r2SCAN+rVV10 run on one In atom on free-standing monolayer 1H-MoS2 with one S vacancy in the upper face, at 2% biaxial tension, where it lands from above (remark: this method missed its lab check) finished: height above the sheet's mid-plane = 2.81 Å
harmonic transition-state theory on r2SCAN+rVV10//rev-vdW-DF2 run on reaction RuCp2* + O* → Ru(cyclo[CCHCHCHCH])(Cp)* + OH* on Ru(10-11) (remark: the same calculation in rev-vdW-DF2 missed its lab check on barriers; an adsorbate's ring lies on the surface, and has nearly left its metal) finished: log10 of the backward rate constant in s⁻¹ (300 °C, per site at unit coverages) = -18.2
DD-r2SCAN run on CuAu-I ordered In₀.₅Ga₀.₅As (P4̄m2, #115), palladium-for-gallium substitution, an ordered alloy, in its lowest form at each charge (remark: the spin is unsure; not checked against measurements) finished: transition level above valence band (0/-1) = 0.39 eV, pressure coefficient of the transition level's height above the valence band (0/-1) = 0 meV/GPa, pressure coefficient of the transition level's depth below the conduction band (0/-1) = 100 meV/GPa
HISS run on a Si vacancy near the interface of HfO2 on Si(001), 4.6 Å into the Si from interface 2, the lower (001) face of Si against HfO2, at a site bonded to 4 Si (remark: one site in one model; a nearby site is lower; a lower state of another sort isn't counted; the defect moves or rebonds away from this site; not converged with the cell's size; the same calculation in HSE06 missed its lab check) finished: transition level above valence band of Si (0/-1) = 1.06 eV, transition level above valence band of Si (-1/-2) = 1.34 eV
r2SCAN+rVV10 run on Si(111), with one Cl on each top Si atom, etch step Cl(g) → Cl (on the site's own Si), with the surface's Si-Si and Si-Si (the named bond) parted, and Si-Cl formed (the first reaction of Cl• near the Si-Si back bond of (*Si)2SiCl2; once the site has reacted with 1 Cl2), 1.15 nm² cell (remark: an adsorbed atom starts beneath the surface; includes the strain of a crowded layer; its electronic state is in doubt) finished: length of the new Si-Cl bond in the product = 2.04 Å
transition-state theory on HSE06-D3(BJ)//r2SCAN+rVV10 run on OH-terminated α-cristobalite SiO₂(101) with 4.9 OH nm⁻² as single silanols, reaction B-O-H* + SiCl4 → B-O-SiCl3* + HCl (next cycle's ligand exchange; following O-H* + BCl3 → O-BCl2* + HCl and then O-BCl2* + H2O → O-BCl(OH)* + HCl and then O-BCl(OH)* + H2O → O-B(OH)2* + HCl; the grafted B is bonded to one O of the surface), 1.63 nm² cell (remark: r2SCAN+rVV10 missed its lab check on barriers) finished: log10 of the rate of crossing the barrier in s⁻¹ (from the gas at 1 Torr, per free site, 100 °C) = -8.1, log10 of the rate of crossing the barrier in s⁻¹ (from the gas at 1 Torr, per free site, 200 °C) = -6.2, log10 of the rate of crossing the barrier in s⁻¹ (from the gas at 1 Torr, per free site, 300 °C) = -5.0, log10 of the rate of crossing the barrier in s⁻¹ (from the gas at 1 Torr, per free site, 400 °C) = -4.0, log10 of the rate constant of crossing the barrier in s⁻¹ (from the adsorbed state, 100 °C) = -3.5, log10 of the rate constant of crossing the barrier in s⁻¹ (from the adsorbed state, 200 °C) = -0.4
LAK on r2SCAN geometries run on a-InGaZnO (In:Ga:Zn = 1:2:1), In atom (bonded to 6 O at 2.08 to 2.34 Å), defect-free, quenched sample 6 (remark: such values missed their lab check, which had only other elements; a learned potential made the glass) finished: quadrupole coupling C_Q of ¹¹⁵In = 207 MHz
HISS run on C_i near the a-Al₂O₃/a-InGa₃Zn₂O₈ interface, 0.8 Å into the amorphous InGa3Zn2O8 from interface 2, bonded to 1 Ga + 2 O at charge +2, bonded to 1 Ga + 1 In + 1 O at charge 0 (remark: one site in one model; shallow levels aren't counted; includes a wider rearrangement of the stack) finished: stable charge across the gap of amorphous InGa3Zn2O8 = 2 e
ωB97M-V/C-PCM//B3LYP-D4 run on HF-mediated Al–N bond scission in the AlN model cluster AlF₂(H₂O)-NHAl(OH)₂(H₂O) in water, 3 further explicit waters, etchant at 1 mol/L, a path on which the metal first binds the new group (remark: this method missed its lab check; the change with temperature is unreliable; the metal has fewer neighbors than in many solids, so may react far more easily than its film; the metal may hold too few waters; ωB97M-V's barriers on metals are below measured ones; forms with a further bridge, which can be much lower, were left out) finished: log10 of the Eyring rate per bond in s⁻¹ (80 °C, 1 mol/L of etchant) = 7.2
r2SCAN+rVV10 run on zinc cluster (n = 3) on a monolayer MoTe₂ support, lowest flat-lying form finished: shortest Zn-Zn distance within the cluster = 2.60 Å, shortest distance to a surface Te atom = 3.11 Å, net Bader charge on the cluster = 0.16 e, net Hirshfeld spin moment on the cluster = 0.0 μB, adhesion energy against the free cluster frozen in this shape (positive if bound) = 1.02 eV
r2SCAN molecular dynamics run on rearranged form of bare monoclinic HfO2(001), then modified (O replaced by 2 F: 0.9 per nm²), recoil ejection of F from the surface, kick along the outward normal to the F atom, which has 2 F-Hf bonds to the surface and is outermost, 1.06 nm² cell at 0 K (remark: not checked against measurements; the fragment may still share charge with the slab where its flight was stopped) finished: threshold recoil energy = 8.36 eV, ratio of the threshold recoil energy to the frozen-atom removal energy = 1.13
LAK on r2SCAN geometries run on glassy In₂O₃, In atom (bonded to 5 O at 2.12 to 2.18 Å) (the lower in coupling of 2 such), defect-free, quenched sample 7 (remark: such values missed their lab check, which had only other elements; a learned potential made the glass) finished: quadrupole coupling C_Q of ¹¹⁵In = 245 MHz